Simulation summary

According to DD-PBE0 on HSE06 geometries, the vacancy-Sc pair (VO–ScMg) in B1 MgO (charge 0, spin 1/2, about C2v symmetry, nucleus: Mg with 5 O at 2.07 to 2.13 Å, 2.94 Å from the atom with the most spin, mean of 2 alike) has a ²⁵Mg NQCC of -0.90 MHz and a spin-up minus spin-down electron count in the atom's Voronoi cell of 0.009 electrons.